Computed values

- (20-23)[1-210] symmetric tilt grain boundary in AlB2-type TiB2: r2SCAN d_min(B-B) 1.71 Å, min. B-Ti interatomic distance, d_min 2.21 Å, d_min(Ti-Ti) 2.43 Å